First-principles data

| formula | symmetry | method | shear modulus [GPa] | Young's modulus [GPa] | measured |
|---|---|---|---|---|---|
| BaLa2SnTe2 | Cmcm | r2SCAN | 21 | 54 | - |
| HfCu6O8 | Fm-3m | r2SCAN+U | 45 | 123 | - |
| InLiI4 | P21/c | r2SCAN+rVV10 | 7 | 18 | - |
| Fe2B7 | Pbam | r2SCAN | 215 | 508 | - |
| PtMn2 | Immm | r2SCAN | 75 | 191 | - |
| Re(NH3)2O(OH)2·2H2O | P21/c | r2SCAN+rVV10 | 23 | 59 | - |
| Sc6MnCu5O13 | P-6m2 | r2SCAN+U | 46 | 127 | - |
| MgCaSi | F-43m | r2SCAN | 32 | 78 | - |
| VFeCuO5 | Pnma | r2SCAN | 42 | 113 | - |
| Fe3Nb5 | P4/mmm | r2SCAN | 52 | 142 | - |
| SnRhCoHf | F-43m | r2SCAN | 74 | 196 | - |
| ReTi5La8O24 | R-3 | r2SCAN+U | 74 | 193 | - |
| BeMn4 | Pm-3m | r2SCAN | 42 | 91 | - |
| InCr4GeC2 | P63/mmc | r2SCAN | 83 | 203 | - |
| Ir2P | Fm-3m | r2SCAN | 103 | 278 | - |
| LiGeSe | C2/c | r2SCAN+rVV10 | 21 | 53 | - |
| Al5Rh3Fe2 | P4/mmm | r2SCAN | 92 | 233 | - |
| W4VSi3 | I4/mcm | r2SCAN | 144 | 368 | - |
| CoV2C2 | I4/mmm | r2SCAN | 154 | 380 | - |
| Pd4TiSc3Sb4 | P-43m | r2SCAN | 45 | 119 | - |
| YCoGe | P4/nmm | r2SCAN | 56 | 140 | - |
| Zr2MgCaN4 | R-3m | r2SCAN | 131 | 316 | - |
| GeS2 | P3121 | r2SCAN | 17 | 43 | GeS2 (amorphous): shear modulus = 6.06 GPa (glass, listed for glass transition range), Young's modulus = 20 GPa |
| TiO2 | P42/nmc | r2SCAN | 19 | 54 | TiO2 (phase not stated): shear modulus = 113.54 GPa (single crystal, 298 K); TiO2 (tetragonal): Young's modulus = 280 GPa |
| Ti10Sc8N21 | Cm | r2SCAN | 149 | 358 | - |
| Fe2CdTe4 | Pmn21 | r2SCAN | 11 | 29 | - |
| L12 Ni3Ge | Pm-3m | r2SCAN | 99 | 256 | - |
| A7 Sb | - | r2SCAN+D4 | 26 | 64 | shear modulus = 20.6 GPa, Young's modulus = 77.5 GPa |
| SnAg2Te3 | Fddd | r2SCAN+rVV10 | 22 | 60 | - |
| Ba2LiGe3 | P6/mmm | r2SCAN | 31 | 74 | - |
| Cr3Ti2ZrGe3 | Amm2 | r2SCAN | 88 | 212 | - |
| In2Te5(I) | Cc | r2SCAN+rVV10 | 10 | 27 | - |